Calculated properties

RhW (Pmma, orthorhombic) was studied in HSE06, where its lowest optical-branch frequency at the BZ center (negative for an imaginary mode) equals 31.75 1/cm.
AgCdCsTe$_{2}$ (I$\bar{4}$m2, tetragonal) was studied in r2SCAN, where its lowest optical-branch frequency at the BZ center (negative for an imaginary mode) equals 25.38 1/cm, its average high-frequency dielectric constant equals 6.232 and its direction-averaged n(0) equals 2.496.
Within HSE06, GaIn$_{3}$N$_{5}$Y (R3m, rhombohedral) (cell parameters taken from ScIn$_{3}$GaN$_{5}$) is found to have a lowest optical-branch frequency at the BZ center (negative for an imaginary mode) of 33.79 1/cm.
Within PET-OMat-S (machine-learned potential), AlCu$_{2}$GaS$_{4}$ (I$\bar{4}$, tetragonal) is found to have a lowest optical-branch frequency at the BZ center (negative for an imaginary mode) of 76.16 1/cm.
Within PBEsol, Ge$_{4}$Pb$_{3}$Si (Amm2, orthorhombic) is found to have a lowest optical-branch frequency at the BZ center (negative for an imaginary mode) of 16.04 1/cm.
Within HSE06, ScZn$_{2}$Zr (P4/mmm, tetragonal) is found to have a lowest optical-branch frequency at the BZ center (negative for an imaginary mode) of 140.6 1/cm.
Within LDA, RuV (P4/mmm, tetragonal) is found to have a lowest optical-branch frequency at the BZ center (negative for an imaginary mode) of 73.75 1/cm.
CoLaP (I4$_{1}$md, tetragonal) (+1.6% (001) biaxial strain) was studied in HSE06, where its lowest optical-branch frequency at the BZ center (negative for an imaginary mode) equals 72.10 1/cm.
Within r2SCAN, FeGa$_{12}$Ru$_{3}$ (Amm2, orthorhombic) (+1.2% (001) biaxial strain) is found to have a lowest optical-branch frequency at the BZ center (negative for an imaginary mode) of 65.28 1/cm.
ordered Zr$_{4}$Al$_{0.5}$Ga$_{0.5}$ (P4/m, tetragonal) was studied in PET-OMat-S (machine-learned potential), where its lowest optical-branch frequency at the BZ center (negative for an imaginary mode) equals 75.38 1/cm.
Within PBEsol, K3In2Br5 (I4/mmm) (+3.38% shear strain between [110] and [001]) is found to have a lowest optical-branch frequency at the BZ center (negative for an imaginary mode) of 14.67 1/cm.
Within LDA, MgPbP2 (I-42d) is found to have a lowest optical-branch frequency at the BZ center (negative for an imaginary mode) of 56.19 1/cm.
Within rVV10, AsCaMn (P4/nmm, tetragonal) (cell parameters taken from BaMnAs) is found to have a lowest optical-branch frequency at the BZ center (negative for an imaginary mode) of 91.06 1/cm.
Within HSE06+D3(BJ), Se$_{2}$Ta (R$\bar{3}$m, rhombohedral) is found to have a lowest optical-branch frequency at the BZ center (negative for an imaginary mode) of 159.5 1/cm.
Y2TeSeF2 (C2/m) (+0.5% biaxial strain in the (010) plane) was studied in r2SCAN, where its lowest optical-branch frequency at the BZ center (negative for an imaginary mode) equals 35.49 1/cm.
SeTeTi (P$\bar{3}$m1, trigonal) was studied in HSE06+D3(BJ), where its lowest optical-branch frequency at the BZ center (negative for an imaginary mode) equals 40.52 1/cm.